Simulation summary

We ran DFT (r2SCAN) on Mg2Ni3Zn (space group P63/mmc) and found that its L* value is 82, its color coordinate a* is 1, its CIE b* is 16 and its chroma in the CIE L*a*b* colour space is 16.
We ran DFT (r2SCAN) on tetragonal Rh2MgSi (space group P4/mmm, No. 123) and found that its L* value is 76, its color coordinate a* is 2, its CIE b* is 3 and its chroma in the CIE L*a*b* colour space is 4.
When orthorhombic IrZn2BiO8 (space group Cmmm, No. 65) is calculated with DFT (r2SCAN), the L* value is 64, the color coordinate a* is 2, the CIE b* is 0.00 and the chroma in the CIE L*a*b* colour space is 2.
When orthorhombic In2RhMg3 (space group Cmmm, No. 65) is calculated with DFT (r2SCAN), the L* value is 86, the color coordinate a* is 4, the CIE b* is 4 and the chroma in the CIE L*a*b* colour space is 5.
We ran DFT (r2SCAN) on hexagonal Zr3GeN2 (space group P63/mmc, No. 194) and found that its L* value is 86, its color coordinate a* is -1, its CIE b* is 6 and its chroma in the CIE L*a*b* colour space is 6.
We ran DFT (r2SCAN) on hexagonal Tc2Th (space group P63/mmc, No. 194) and found that its L* value is 84, its color coordinate a* is 1, its CIE b* is 1 and its chroma in the CIE L*a*b* colour space is 1.
We ran DFT (r2SCAN) on orthorhombic Pt3Ge (space group Imma, No. 74) and found that its L* value is 82, its color coordinate a* is -1, its CIE b* is 2 and its chroma in the CIE L*a*b* colour space is 3.
When tetragonal InRh2Sc (space group P4/mmm, No. 123) is calculated with DFT (r2SCAN), the L* value is 78, the color coordinate a* is -2, the CIE b* is 1 and the chroma in the CIE L*a*b* colour space is 2.